DFT results

| crystal | symmetry | functional | largest spin moment on one atom [μB] |
|---|---|---|---|
| MnSiN2 | Pna21 | DFT (PBEsol) | 3.990 |
| Mg₂FeNiF₈ | Immm, No. 71 | LDA+U | 3.639 |